Computed values

At the r2SCAN level, AsBa₂Pt₆Si (R-3m) shows a ρλ figure of merit along the worst transport axis of 51.3 ×10⁻¹⁶ Ω m². At the r2SCAN+rVV10 level, Br₆CsIn₃K₂ (C2/m) shows an In 5p orbital occupancy per atom of 0.9, a Br 4p orbital occupancy per atom of 5.5 and an occupied Br 4p band centre relative to the VBM of -2.10 eV. At the r2SCAN level, PbTcF6 (C2/m) shows a magnetic moment of 0.0 μB per atom. At the r2SCAN level, EuGa₂Ir (Cmcm) shows an average QTAIM charge of Eu of 1.34 e, an average QTAIM charge of Ir of -1.56 e and an average QTAIM charge of Ga of 0.11 e. At the HSE06 level, F₆InMoPb (P-31c) shows a calculated electronic band gap of 3.1 eV. According to r2SCAN, Ag₅Ca₆Cu (Cmmm) has a Cu 3d orbital occupancy per atom of 9.9, a DOS-weighted average of E − EF over occupied Cu 3d states of -2.73 eV, an Ag 4d orbital occupancy per atom of 9.9 and a DOS-weighted average of E − EF over occupied Ag 4d states of -5.07 eV. At the r2SCAN+rVV10 shifted to the HSE06 gap level, ordered In₀.₅Al₀.₅Se (Cm) shows a refractive index for 589 nm light polarised at an angle of 19° to the a-axis of 3.28, an index of refraction at 589 nm for light polarized 10° from the c-axis of 3.23 and a RI at 589 nm (along b) of 3.29. At the r2SCAN+rVV10 level, CsInPu2Cl8 (P2/m) shows a hull distance of 108 meV atom⁻¹, a cohesive energy (E_coh) of 3.92 eV per atom, a calculated density of 4.17 g/cm3 and a formation energy per atom including spin-orbit coupling of -2.120 eV per atom. At the r2SCAN level, B₃CrNb (Cmcm) shows a volume scaling exponent of the magnetic moment of 3.60 and a bulk modulus (K) of 248 GPa. According to r2SCAN, CaGa (Cmcm) has a Ca 3d projected DOS at the Fermi level (states/eV per Ca atom) of 0.33, a Ga 4s projected DOS at the Fermi level (states/eV per Ga atom) of 0.020 and a Ga 4p projected DOS at the Fermi level (states/eV per Ga atom) of 0.50. At the r2SCAN level, CdO₄S (Cmcm) shows a shear elastic modulus of 29.3 GPa, a Young's modulus of 76.0 GPa, a Poisson's ratio (μ) of 0.30, a calculated density of 4.39 g/cm3, a bulk modulus (K) of 57.6 GPa and a universal anisotropy index (5G_V/GR + KV/KR − 6) of 0.78. When CdO4S (orthorhombic, Pmn21) is measured, the density is 4.69 g/cm³ (298 K). At the r2SCAN level, Ge₂LaPd (Immm) shows an average interband ε₂ between 800 and 2500 nm of 29. At the r2SCAN+U+rVV10 level, MnCr2O8 (P-3) shows an electron effective mass m* of 6.30 m0. According to r2SCAN, SrCu3Ge2 (C2/m) has a Cu 3d orbital occupancy per atom of 9.7, a DOS-weighted average of E − EF over occupied Cu 3d states of -3.26 eV, a Ge 4s orbital occupancy per atom of 1.6, a DOS-weighted average of E − EF over occupied Ge 4s states of -8.73 eV, a Ge 4p orbital occupancy per atom of 3.6 and a DOS-weighted average of E − EF over occupied Ge 4p states of -2.92 eV. At the r2SCAN shifted to the HSE06 gap level, Dion–Jacobson CsNdO₇Ta₂ (P4/mmm) shows a n(E ⊥ c) at 589 nm of 1.98 and a nc(589 nm) of 2.03. According to r2SCAN, ordered Ta₂W₀.₅Mo₂.₅ (P4/mmm) has an interband contribution to ε2 at 0.5 eV of 45, an interband contribution to ε2 at 0.75 eV of 31, an interband contribution to ε2 at 1 eV of 28, an interband contribution to ε2 at 1.25 eV of 31, an interband contribution to ε2 at 1.5 eV of 26 and an interband contribution to ε2 at 2 eV of 18. At the r2SCAN level, Ag₃BiF₈ (P2) shows a plasma frequency of 0.20 eV, a root mean square (RMS) electron velocity on the Fermi surface of 1.08 ×10⁵ m/s, a minimum plasma frequency of 0.11 eV, a max. plasma freq. of 0.28 eV, a resistivity–mean free path product along the best axis of 859 ×10⁻¹⁶ Ω m² and a current spin polarization of -100 %. At the HSE06 level, C₃H₂KN₅O₅ (P2₁/c) shows a calculated Eg (direct) of 3.07 eV and a calculated band gap in the presence of spin-orbit coupling of 3.07 eV. At the r2SCAN level, GaNa₆P₃ (P-1) shows a second-order elastic constant C24 of 0.5 GPa, a second-order elastic constant C25 of -3.5 GPa, a second-order elastic constant C26 of -0.8 GPa, a second-order elastic constant C34 of 0.0 GPa, a second-order elastic constant C35 of 0.0 GPa and a second-order elastic constant C36 of -0.1 GPa. According to r2SCAN, Au₃RbTl₄ (P4/mmm) has an interband contribution to ε2 at 3 eV of 10 and an interband contribution to ε2 at 5 eV of 3.7. According to r2SCAN, PtRuY₄ (C2/c) has an average interband ε₂ between 800 and 2500 nm of 34. At the r2SCAN shifted to the HSE06 gap level, Ra2Cu2NpS5 (C2/m) shows a n(0) of 2.54, a high-frequency relative permittivity of 6.43, a n at 589 nm of 2.98, an optical anisotropy Δn in the long-wavelength limit of 0.267, a 589 nm birefringence of 0.594 and a lowest photon energy with direct absorption coefficient α_dir ≥ 1 μm⁻¹ of 1.92 eV. At the r2SCAN level, B₄TiV₂ (Immm) shows an electric field gradient Vzz at Ti of 1.03 ×10²¹ V/m², an EFG asymmetry (Ti) of 0.56, a Ti NQCC (absolute value) of 6.15 MHz, a frequency of the uppermost Ti NQR line of 1.28 MHz, an electric field gradient Vzz at V of 1.97 ×10²¹ V/m² and an EFG asymmetry (V) of 0.94. At the HSE06 level, BiCa₃P (C2/c) shows a calculated Eg (direct) of 1.42 eV, a calculated band gap in the presence of spin-orbit coupling of 1.04 eV and a calculated smallest direct gap including spin–orbit coupling (SOC) of 1.04 eV. According to r2SCAN, Mg2ScCr3S8 (R-3m) has a Néel temperature TN of 70 K, a mean-field ordering temperature of 140 K, a Curie–Weiss θ of 120 K, a magnon bandwidth W of 41 meV, a fastest spin-wave speed of 1.8 km/s and a lowest magnon velocity of 1.5 km/s. According to r2SCAN, N₄OTi₈ (P-4m2) has an interband contribution to ε2 at 0.5 eV of 71, an interband contribution to ε2 at 0.75 eV of 58, an interband contribution to ε2 at 1 eV of 46, an interband contribution to ε2 at 1.25 eV of 35, an interband contribution to ε2 at 1.5 eV of 29 and an interband contribution to ε2 at 2 eV of 18. At the r2SCAN level, BaCuNpS4 (P21/m) shows a formation energy per atom of -1.6 eV per atom. At the r2SCAN+rVV10 level, Ca₂Cl₆KNa (R3) shows an electron effective mass m* of 0.47 m0. According to r2SCAN+rVV10, CuSc₅Te₈ (F-43m) has a Pugh's ratio B/G of 3.45, a vl of 3.81 km/s, a speed of sound (transverse waves) of 1.74 km/s, a vm of 1.96 km/s, a Debye temp. of 188 K and a minimum phonon thermal conductivity of 0.42 W/(m·K). At the r2SCAN level, AuKO₈Se₂ (C2/m) shows a hull distance of 0.0 meV atom⁻¹, a cohesive energy (E_coh) of 3.46 eV per atom, a calculated density of 4.81 g/cm3 and a formation energy per atom including spin-orbit coupling of -0.790 eV per atom. At the r2SCAN level, AgGa5Al2 (P1) shows a plasma frequency of 7.48 eV, a root mean square (RMS) electron velocity on the Fermi surface of 10.7 ×10⁵ m/s, a ρ0λ product of 10.2 ×10⁻¹⁶ Ω m², a minimum plasma frequency of 6.69 eV, a max. plasma freq. of 8.24 eV and a resistivity–mean free path product along the best axis of 8.50 ×10⁻¹⁶ Ω m². According to r2SCAN, HfMnMo (Imma) has a volume scaling exponent of the magnetic moment of 1.94 and a bulk modulus (K) of 162 GPa.